## gas-phase reaction Ir(acac)3 + H2 → IrH(acac)2 + Hacac, acac: acetylacetonato
r²SCAN-D4//PBE0-D3(BJ) results
remark: not checked against measurements
enthalpy change of the reaction at 298 K: 86.2 kJ/mol

## silylation channel of the gas-phase ZrCl4 + SiHCl3 reaction leading to Zr(SiCl3)Cl3 + HCl
PBE0-D3(BJ)//ωB97X-D3(BJ) results
remark: not checked against measurements
ΔH of reaction at 298 K: 179.5 kJ/mol

## gas-phase reaction MoOF4 + B(OH)(OSiH3)2 → MoO(OB(OSiH3)2)F3 + HF, second reactant: a molecular model of boron's hydroxyl; surface modeled: silica
PBE0-D3(BJ)//ωB97X-D3(BJ) results
remark: not checked against measurements; the new group bends back onto the metal, which a surface may not allow
ΔH of reaction at 298 K: 7.3 kJ/mol

## gas-phase reaction MoCl5 + SiH(NH2)3 → MoHCl4 + SiCl(NH2)3, second reactant: a molecular model of a hydride on nitride; surface modeled: silicon nitride
ωB97M-V//ωB97X-D3(BJ) results
remark: not checked against measurements
ΔH of reaction at 298 K: -71.8 kJ/mol
Gibbs free energy of the products relative to the reactants at 100 °C and 1 bar: -76.3 kJ/mol
Gibbs free energy of the products relative to the reactants at 200 °C and 1 bar: -77.4 kJ/mol
Gibbs free energy of the products relative to the reactants at 300 °C and 1 bar: -78.3 kJ/mol
Gibbs free energy of the products relative to the reactants at 400 °C and 1 bar: -79.3 kJ/mol

## the gas-phase ligand exchange Al(CH3)2Cl + Al(C2H5)3 → Al(C2H5)(CH3)2 + Al(C2H5)2Cl
r²SCAN-D4//ωB97X-D3(BJ) results
remark: not checked against measurements
ΔH of reaction at 298 K: -1.1 kJ/mol

## the gas-phase oxidative addition MoCl4 + CH3OH → MoH(CH3O)Cl4
r²SCAN-D4//ωB97X-D3(BJ) results
remark: the same calculation in ωB97M-V missed its lab check on transition metals' reaction enthalpies
ΔH of reaction at 298 K: 57.9 kJ/mol

## the gas-phase reaction Al(CH3)F2 → Al(CH3)F + F
r²SCAN-D4//PBE0-D3(BJ) results
remark: not checked against measurements
molar reaction enthalpy at 298 K: 646.7 kJ/mol

## gas-phase reaction Ru(cymene)(tmm) → Ru(tmm) + cymene, cymene: p-cymene, tmm: trimethylenemethane
rev-vdW-DF2//PBE0-D3(BJ) results
remark: not checked against measurements
molar reaction enthalpy at 298 K: 310.3 kJ/mol

## gas-phase reaction cod → cyclo[CH2CHCHCH2CHCHCHCH] + H2, cod: 1,5-cyclooctadiene
RPBE//PBE0-D3(BJ) results
remark: not checked against measurements
molar reaction enthalpy at 298 K: 85.8 kJ/mol

## gas-phase reaction CH3CCN(CH3)CH3 → CH3N(CH3)CCCH2 + H
r²SCAN-D4//PBE0-D3(BJ) results
remark: not checked against measurements
molar reaction enthalpy at 298 K: 334.7 kJ/mol

## gas-phase reaction SbH2(NMe2) → SbH3 + MeN=CH2
ωB97M(2)//PBE0-D3(BJ) results
remark: not checked against measurements
enthalpy change of the reaction at 298 K: 74.2 kJ/mol

## vapor-phase oxidative addition (OA) step IrCl(CO)2 + SiH4 → IrH(SiH3)Cl(CO)2
PBE0-D3(BJ)//ωB97X-D3(BJ) results
remark: the same calculation in ωB97M-V missed its lab check on transition metals' reaction enthalpies
ΔH of reaction at 298 K: -110.7 kJ/mol